Relaxed structures from a DFT study of these cases:
- the (112)[1-10] symmetric tilt grain boundary in C11b WSi2; pulled along its normal at 0 K with the lateral lattice held, 42-site bicrystal 4.5 Å across at its narrowest with boundaries 14 Å apart
- a perfect crystal of C11b WSi2; pulled normal to (112) at 0 K with the lateral lattice held and no shear, in its smallest cell

They can include metastable forms, forms that only their symmetry keeps from distorting, and reference structures, such as a clean host or a free molecule. Many lattices were held, and may come from another functional. Learned potentials proposed many of the starting structures, and made any amorphous part.

A periodic cell (2 Si and 1 W atoms), relaxed in PBEsol with the lattice held, which leaves a tensile stress of 13.7 GPa along z:
3
Lattice="-2.2696 1.1416 2.0204 2.2696 1.1416 2.0204 0 4.5119 0" pbc="T T T"
W 0 0 0
Si 0 2.255 1.354
Si 0 4.54 2.686

A periodic cell (2 Si and 1 W atoms), relaxed in PBEsol with the lattice held, which leaves a tensile stress of 23.6 GPa along z:
3
Lattice="-2.2696 1.1416 2.0792 2.2696 1.1416 2.0792 0 4.5119 0" pbc="T T T"
W 0 0 0
Si 0 2.252 1.392
Si 0 4.543 2.766

A periodic cell (2 Si and 1 W atoms), relaxed in PBEsol with the lattice held, which leaves a tensile stress of 30.6 GPa along z:
3
Lattice="-2.2696 1.1416 2.1381 2.2696 1.1416 2.1381 0 4.5119 0" pbc="T T T"
W 0 0 0
Si 0 2.246 1.422
Si 0 4.549 2.854

A periodic cell (2 Si and 1 W atoms), relaxed in PBEsol with the lattice held, which leaves a tensile stress of 34.7 GPa along z:
3
Lattice="-2.2696 1.1416 2.1969 2.2696 1.1416 2.1969 0 4.5119 0" pbc="T T T"
W 0 0 0
Si 0 2.236 1.439
Si 0 4.559 2.955

A periodic cell (2 Si and 1 W atoms), relaxed in PBEsol with the lattice held, which leaves a tensile stress of 36.4 GPa along z:
3
Lattice="-2.2696 1.1416 2.2558 2.2696 1.1416 2.2558 0 4.5119 0" pbc="T T T"
W 0 0 0
Si 0 2.221 1.438
Si 0 4.575 3.073

A periodic cell (2 Si and 1 W atoms), relaxed in PBEsol with the lattice held, which leaves a tensile stress of 35.6 GPa along z:
3
Lattice="-2.2696 1.1416 2.3146 2.2696 1.1416 2.3146 0 4.5119 0" pbc="T T T"
W 0 0 0
Si 0 2.202 1.423
Si 0 4.593 3.206

A periodic cell (2 Si and 1 W atoms), relaxed in PBEsol with the lattice held, which leaves a tensile stress of 33.0 GPa along z:
3
Lattice="-2.2696 1.1416 2.3735 2.2696 1.1416 2.3735 0 4.5119 0" pbc="T T T"
W 0 0 0
Si 0 2.182 1.395
Si 0 4.613 3.352

A periodic cell (2 Si and 1 W atoms), relaxed in PBEsol with the lattice held, which leaves a tensile stress of 30.3 GPa along z:
3
Lattice="-2.2696 1.1416 2.4323 2.2696 1.1416 2.4323 0 4.5119 0" pbc="T T T"
W 0 0 0
Si 0 2.166 1.375
Si 0 4.629 3.49

A periodic cell (2 Si and 1 W atoms), relaxed in PBEsol with the lattice held, which leaves a tensile stress of 36.3 GPa along z:
3
Lattice="-2.2696 1.1416 2.2852 2.2696 1.1416 2.2852 0 4.5119 0" pbc="T T T"
W 0 0 0
Si 0 2.211 1.433
Si 0 4.584 3.138

A periodic cell (2 Si and 1 W atoms), relaxed in PBEsol with the lattice held, which leaves a tensile stress of 36.5 GPa along z:
3
Lattice="-2.2696 1.1416 2.2705 2.2696 1.1416 2.2705 0 4.5119 0" pbc="T T T"
W 0 0 0
Si 0 2.216 1.437
Si 0 4.579 3.104

A periodic cell (2 Si and 1 W atoms), relaxed in RPBE with the lattice held, which leaves a tensile stress of 0.2 GPa along z:
3
Lattice="-2.2943 1.1541 1.9829 2.2943 1.1541 1.9829 0 4.5611 0" pbc="T T T"
W 0 0 0
Si 0 2.282 1.326
Si 0 4.587 2.639

A periodic cell (2 Si and 1 W atoms), relaxed in RPBE with the lattice held, which leaves a tensile stress of 12.4 GPa along z:
3
Lattice="-2.2943 1.1541 2.0424 2.2943 1.1541 2.0424 0 4.5611 0" pbc="T T T"
W 0 0 0
Si 0 2.28 1.369
Si 0 4.589 2.716

A periodic cell (2 Si and 1 W atoms), relaxed in RPBE with the lattice held, which leaves a tensile stress of 21.5 GPa along z:
3
Lattice="-2.2943 1.1541 2.1019 2.2943 1.1541 2.1019 0 4.5611 0" pbc="T T T"
W 0 0 0
Si 0 2.276 1.407
Si 0 4.593 2.796

A periodic cell (2 Si and 1 W atoms), relaxed in RPBE with the lattice held, which leaves a tensile stress of 27.7 GPa along z:
3
Lattice="-2.2943 1.1541 2.1614 2.2943 1.1541 2.1614 0 4.5611 0" pbc="T T T"
W 0 0 0
Si 0 2.27 1.437
Si 0 4.599 2.886

A periodic cell (2 Si and 1 W atoms), relaxed in RPBE with the lattice held, which leaves a tensile stress of 31.4 GPa along z:
3
Lattice="-2.2943 1.1541 2.2209 2.2943 1.1541 2.2209 0 4.5611 0" pbc="T T T"
W 0 0 0
Si 0 2.26 1.452
Si 0 4.61 2.99

A periodic cell (2 Si and 1 W atoms), relaxed in RPBE with the lattice held, which leaves a tensile stress of 32.6 GPa along z:
3
Lattice="-2.2943 1.1541 2.2804 2.2943 1.1541 2.2804 0 4.5611 0" pbc="T T T"
W 0 0 0
Si 0 2.242 1.448
Si 0 4.627 3.113

A periodic cell (2 Si and 1 W atoms), relaxed in RPBE with the lattice held, which leaves a tensile stress of 31.3 GPa along z:
3
Lattice="-2.2943 1.1541 2.3399 2.2943 1.1541 2.3399 0 4.5611 0" pbc="T T T"
W 0 0 0
Si 0 2.222 1.426
Si 0 4.647 3.253

A periodic cell (2 Si and 1 W atoms), relaxed in RPBE with the lattice held, which leaves a tensile stress of 28.6 GPa along z:
3
Lattice="-2.2943 1.1541 2.3994 2.2943 1.1541 2.3994 0 4.5611 0" pbc="T T T"
W 0 0 0
Si 0 2.203 1.396
Si 0 4.666 3.403

A periodic cell (2 Si and 1 W atoms), relaxed in RPBE with the lattice held, which leaves a tensile stress of 26.2 GPa along z:
3
Lattice="-2.2943 1.1541 2.4588 2.2943 1.1541 2.4588 0 4.5611 0" pbc="T T T"
W 0 0 0
Si 0 2.188 1.376
Si 0 4.681 3.541

A periodic cell (2 Si and 1 W atoms), relaxed in RPBE with the lattice held, which leaves a tensile stress of 32.2 GPa along z:
3
Lattice="-2.2943 1.1541 2.3101 2.2943 1.1541 2.3101 0 4.5611 0" pbc="T T T"
W 0 0 0
Si 0 2.232 1.439
Si 0 4.637 3.181

A periodic cell (2 Si and 1 W atoms), relaxed in RPBE with the lattice held, which leaves a tensile stress of 32.5 GPa along z:
3
Lattice="-2.2943 1.1541 2.2952 2.2943 1.1541 2.2952 0 4.5611 0" pbc="T T T"
W 0 0 0
Si 0 2.238 1.445
Si 0 4.631 3.146
